Simulation summary

[PBEsol + dilute-defect thermodynamics] TiSi2 (Fddd), Ti excess of 0.2 at.%, cell axes labeled in order of increasing length (remark: the same calculation in r2SCAN missed its lab check on diffusion in compounds): effective diffusion activation energy along [100] at 300 °C, Si vacancy mechanism, sum of formation and migration energies = 2.38 eV, effective diffusion activation energy along [100] at 300 °C, Ti vacancy mechanism, sum of formation and migration energies = 8.05 eV, effective activation energy for Si interstitial-mediated diffusion along the a axis at 300 °C (formation + migration) = 3.38 eV, effective activation energy for Ti interstitial-mediated diffusion along the a axis at 300 °C (formation + migration) = 3.34 eV
[PBEsol + dilute-defect thermodynamics] YSi (Cmcm), off-stoichiometric, +0.2 at.% Si (remark: the same calculation in r2SCAN missed its lab check on diffusion in compounds): c-axis effective activation energy for diffusion mediated by Si vacancies at 300 °C, E_f + Em = 4.38 eV, c-axis effective activation energy for diffusion mediated by Y vacancies at 300 °C, E_f + Em = 3.16 eV, Arrhenius activation energy of Dc for the Y antisite-vacancy pair at 300 °C, including defect formation and migration = 11.58 eV, Ea,eff for Y_i-mediated diffusion along [001] at 300 °C (formation + migration) = 8.69 eV
[r2SCAN + dilute-defect thermodynamics] VSi2 (P6_222), off-stoichiometric, +0.2 at.% Si (remark: this method missed its lab check on diffusion in compounds): effective activation energy for Si-vacancy-mediated diffusion in the basal plane at 300 °C (formation + migration) = 3.82 eV, in-plane (basal) effective diffusion activation energy for interstitial Si at 300 °C, sum of formation and migration energies = 4.37 eV
[r2SCAN + dilute-defect thermodynamics] Ta2Si (I4/mcm), off-stoichiometric, +0.2 at.% Ta (remark: this method missed its lab check on diffusion in compounds): c-axis effective activation energy for diffusion mediated by Si vacancies at 300 °C, E_f + Em = 2.01 eV, c-axis effective activation energy for diffusion mediated by Ta vacancies at 300 °C, E_f + Em = 6.87 eV, Arrhenius activation energy of Dc for the Ta antisite-vacancy pair at 300 °C, including defect formation and migration = 2.50 eV, effective activation energy for divacancy-mediated diffusion along the c axis at 300 °C (formation + migration) = 4.90 eV, Ea,eff for Si_i-mediated diffusion along [001] at 300 °C (formation + migration) = 8.51 eV, Ea,eff for Ta_i-mediated diffusion along [001] at 300 °C (formation + migration) = 7.88 eV
[r2SCAN + dilute-defect thermodynamics] ZrSi2 (Cmcm), off-stoichiometric, +0.2 at.% Zr (remark: this method missed its lab check on diffusion in compounds): Ea,eff(V_Si, ∥b, 300 °C), formation + migration = 1.60 eV, Q_eff for Si interstitial-mediated diffusion, ∥ b, 300 °C (E_f + Em) = 5.27 eV
[RPBE + dilute-defect thermodynamics] W5Si3 (I4/mcm), 0.2 at.% excess Si (remark: the same calculation in r2SCAN missed its lab check on diffusion in compounds): c-axis effective activation energy for diffusion mediated by Si vacancies at 300 °C, E_f + Em = 2.22 eV, c-axis effective activation energy for diffusion mediated by W vacancies at 300 °C, E_f + Em = 2.72 eV, Ea,eff for Si_i-mediated diffusion along [001] at 300 °C (formation + migration) = 4.58 eV
[RPBE + dilute-defect thermodynamics] ZrSi (Cmcm), off-stoichiometric, +0.2 at.% Si (remark: the same calculation in r2SCAN missed its lab check on diffusion in compounds): effective diffusion activation energy along [100] at 300 °C, Si vacancy mechanism, sum of formation and migration energies = 7.16 eV, apparent a-axis diffusion activation energy at 300 °C, Zr antisite–vacancy complex mechanism, formation plus migration = 13.45 eV, effective activation energy for divacancy-mediated diffusion along the a axis at 300 °C (formation + migration) = 5.54 eV, effective activation energy for Si interstitial-mediated diffusion along the a axis at 300 °C (formation + migration) = 4.28 eV
[RPBE + dilute-defect thermodynamics] Hf2Si (I4/mcm), off-stoichiometric, +0.2 at.% Si (remark: the same calculation in r2SCAN missed its lab check on diffusion in compounds; a lower path may exist): effective activation energy for Si-vacancy-mediated diffusion in the basal plane at 300 °C (formation + migration) = 9.99 eV, effective activation energy for diffusion in the basal plane via the Hf antisite-vacancy pair at 300 °C (formation + migration) = 14.84 eV, effective activation energy for diffusion in the basal plane via the Si antisite-vacancy pair at 300 °C (formation + migration) = 4.56 eV, effective activation energy for divacancy-mediated diffusion in the basal plane at 300 °C (formation + migration) = 7.93 eV, in-plane (basal) effective diffusion activation energy for interstitial Hf at 300 °C, sum of formation and migration energies = 8.22 eV, in-plane (basal) effective diffusion activation energy for interstitial Si at 300 °C, sum of formation and migration energies = 4.23 eV